Calculated properties

PBE gives ordered Zn$_{0.75}$Cd$_{0.25}$Se (P$\bar{4}$3m) an energy of mixing ΔE$_{mix}$ (reference states: ZnSe and CdSe, both in space group F$\bar{4}$3m) of 11.86 meV per atom.

PBE gives ZnCdSe2 (P-4m2) an energy of mixing ΔE$_{mix}$ (reference states: ZnSe and CdSe, both in space group F$\bar{4}$3m) of 13.02 meV per atom.